First-principles data

transition-state theory on r2SCAN+rVV10 run on pristine TiN(100), reaction Ru(chd)(CO)3 → C9H7O3Ru* + H* (by C-H scission, on the surface's metal atoms; Ru(chd)(CO)3 = tricarbonyl(1,3-cyclohexadiene)ruthenium) at a full inhibitor layer of butanethiol (bound by BuSH → C4H9S* + ½ H2; 5.6 per nm²), surface cell area 1.78 nm², p = 10 Pa (remark: not checked against measurements; from a constrained structure, not a true saddle; its electronic state is in doubt; the final products' energy is unknown; the inhibitors move aside, over an unknown barrier; the reference layer relaxed to a lower form; with estimated vibrations) finished: log10 of the net turnover frequency in s⁻¹ at 150 °C, neglecting competing reactions = -61.3, log10 of the net turnover frequency in s⁻¹ at 250 °C, neglecting competing reactions = -50.0, log10 of the net turnover frequency in s⁻¹ at 350 °C, neglecting competing reactions = -42.2
transition-state theory on rev-vdW-DF2//r2SCAN+rVV10 run on amorphous SiO2 with a methylated surface, used as a model of SiOCH, having 2.8 Si-CH3 and 1.4 OH per square nanometer, reaction [C2H3O2]* + Hf(NMe2)4 → NMe2* + [C2H3O2]Hf(NMe2)3 (Hf(NMe2)4 = tetrakis(dimethylamido)hafnium) at a full inhibitor layer of acetic acid (bound by AcOH + OH* → C2H3O2* + H2O; 0.7 per nm²), surface cell area 1.45 nm², p = 10 Pa (remark: not checked against measurements; a higher saddle may lie on the way; an unconfirmed saddle; one patch of a glass that a learned potential made; the by-product is still bonded; the slab may have a lower form; with estimated vibrations) finished: log10 of the net turnover frequency in s⁻¹ at 150 °C, neglecting competing reactions = -12.3, log10 of the net turnover frequency in s⁻¹ at 250 °C, neglecting competing reactions = -11.0, log10 of the net turnover frequency in s⁻¹ at 350 °C, neglecting competing reactions = -10.1